revPBE+D3(BJ) run on In2SeS in Cm, sheet, 1 layer (remark: doubtful) finished: ionization energy = 6.03 eV
r2SCAN run on FeCr2S4 in I41/amd, Ti substituting for Cr, 1 in 8 finished: density of states within about 0.4 eV of the Fermi level = 0.429 states/eV per atom, spin polarisation near the Fermi level = 62.30 %, net spin moment of the cell = 5.559 μB, largest spin moment on one atom = 2.982 μB